Calculated properties

cubic MgAl2S4 [#227] by DFT-PBEsol → Voigt–Reuss–Hill shear modulus 35.18 GPa, VRH Young's modulus 92.74 GPa, elastic stiffness constant C11 109.0 GPa, elastic stiffness constant C12 72.88 GPa, elastic stiffness constant C44 54.82 GPa
half-Heusler TiNiSn by DFT-PBEsol → Voigt–Reuss–Hill shear modulus 73.88 GPa, VRH Young's modulus 188.1 GPa, elastic stiffness constant C11 244.0 GPa, elastic stiffness constant C12 85.23 GPa, elastic stiffness constant C44 70.42 GPa [lab value: shear modulus 67.5 GPa (half-Heusler, isotropic polycrystal, printed as c44, RUS), Young's modulus 171.6 GPa (half-Heusler, polycrystal, RUS)]
rhombohedral GeZnSn2O6 [#146] by SevenNet-0 (machine-learned potential) (remark: doubtful: it relaxed to a cell whose proportions differ from the given one's by over 8%) → Voigt–Reuss–Hill shear modulus 13.79 GPa, VRH Young's modulus 36.24 GPa, elastic stiffness constant C11 143.8 GPa, elastic stiffness constant C12 60.59 GPa, elastic stiffness constant C13 9.24 GPa, elastic stiffness constant C33 14.00 GPa
inverse perovskite Ba3PbO [Pm-3m] by DFT-r2SCAN → Voigt–Reuss–Hill shear modulus 27.13 GPa, VRH Young's modulus 66.07 GPa, elastic stiffness constant C11 72.32 GPa, elastic stiffness constant C12 22.35 GPa, elastic stiffness constant C44 28.66 GPa, ν_H 0.218
rhombohedral InSc3O6 [#148] by MACE-MPA-0 (machine-learned potential) → Voigt–Reuss–Hill shear modulus 75.74 GPa, VRH Young's modulus 196.9 GPa, elastic stiffness constant C11 282.3 GPa, elastic stiffness constant C12 133.3 GPa, elastic stiffness constant C13 105.1 GPa, elastic stiffness constant C33 237.3 GPa
trigonal AlZrN2 [#164] by PET-OMat-S (machine-learned potential) → Voigt–Reuss–Hill shear modulus 145.4 GPa, VRH Young's modulus 358.2 GPa, elastic stiffness constant C11 451.3 GPa, elastic stiffness constant C12 98.65 GPa, elastic stiffness constant C13 63.83 GPa, elastic stiffness constant C33 665.0 GPa
Au5Bi [R32] by PET-OMat-S (machine-learned potential) → Voigt–Reuss–Hill shear modulus 20.11 GPa, VRH Young's modulus 56.89 GPa, elastic stiffness constant C11 127.2 GPa, elastic stiffness constant C12 93.08 GPa, elastic stiffness constant C13 104.7 GPa, elastic stiffness constant C33 148.6 GPa
AlBNP [P3m1] by DFT-PBEsol → Voigt–Reuss–Hill shear modulus 114.8 GPa, VRH Young's modulus 281.4 GPa, elastic stiffness constant C11 369.5 GPa, elastic stiffness constant C12 85.23 GPa, elastic stiffness constant C13 60.30 GPa
Cd2HgS2Te [P3m1] by DFT-r2SCAN → Voigt–Reuss–Hill shear modulus 14.41 GPa, VRH Young's modulus 39.53 GPa, elastic stiffness constant C11 76.04 GPa, elastic stiffness constant C12 41.86 GPa, elastic stiffness constant C13 36.23 GPa, elastic stiffness constant C33 81.59 GPa
monoclinic Ga4PAs2Sb [#6] by PET-MAD-S 1.6 (machine-learned potential) → Voigt–Reuss–Hill shear modulus 38.86 GPa, VRH Young's modulus 96.47 GPa, ν_H 0.241, H_V (empirical estimate) 5.868 GPa, aggregate compressional wave velocity V_P 4.721 km/s, S-wave velocity of the polycrystalline material 2.757 km/s
Cd2Zn3Se3Te2 [R3m] by MACE-MPA-0 (machine-learned potential) → Voigt–Reuss–Hill shear modulus 16.90 GPa, VRH Young's modulus 44.88 GPa, elastic stiffness constant C11 69.13 GPa, elastic stiffness constant C12 31.08 GPa, elastic stiffness constant C13 26.60 GPa, elastic stiffness constant C33 84.17 GPa
cubic perovskite BaTiO3, relaxed from Pmmm by MACE-MPA-0 (machine-learned potential) → Voigt–Reuss–Hill shear modulus 104.8 GPa, VRH Young's modulus 261.5 GPa, elastic stiffness constant C11 285.3 GPa, elastic stiffness constant C12 115.9 GPa, elastic stiffness constant C44 120.9 GPa, relative energy vs. the Pm-3m polymorph 0.00 meV atom⁻¹ [lab value: Young's modulus 120 GPa (cubic, ceramic, above Tc), C11 214 GPa (cubic), C12 140 GPa (cubic), C44 119 GPa (cubic); BaTiO3 (tetragonal, P4mm): shear modulus 67 GPa (polycrystal, 293 K, isotropic average from single-crystal data)]
hawleyite (CdS) by DFT-r2SCAN → Voigt–Reuss–Hill shear modulus 17.06 GPa, VRH Young's modulus 46.85 GPa, elastic stiffness constant C11 73.66 GPa, elastic stiffness constant C12 55.35 GPa, elastic stiffness constant C44 25.85 GPa [lab value: CdS (P63mc): Young's modulus 41 GPa (polycrystal, 298 K); CdS (hexagonal, P63mc): shear modulus 15 GPa (293 K, polycrystal average from single-crystal data)]
monoclinic K3Na3Au6As4 [#8] by PET-OMat-S (machine-learned potential) → Voigt–Reuss–Hill shear modulus 5.70 GPa, VRH Young's modulus 15.76 GPa, ν_H 0.383, aggregate compressional wave velocity V_P 2.150 km/s, S-wave velocity of the polycrystalline material 0.938 km/s, θ_D from the mean sound velocity 105.5 K
cubic Mg3ZnO4 [#221] by SevenNet-l3i5 (machine-learned potential) → Voigt–Reuss–Hill shear modulus 91.77 GPa, VRH Young's modulus 229.6 GPa, relative energy vs. the R-3m polymorph -3.95 meV atom⁻¹, ν_H 0.251, aggregate compressional wave velocity V_P 8.023 km/s, S-wave velocity of the polycrystalline material 4.626 km/s
orthorhombic Mo3CB2 [#38] by PET-OMAD-S (machine-learned potential) → Voigt–Reuss–Hill shear modulus 127.1 GPa, VRH Young's modulus 331.2 GPa, ν_H 0.303, aggregate compressional wave velocity V_P 7.380 km/s, S-wave velocity of the polycrystalline material 3.923 km/s, θ_D from the mean sound velocity 590.9 K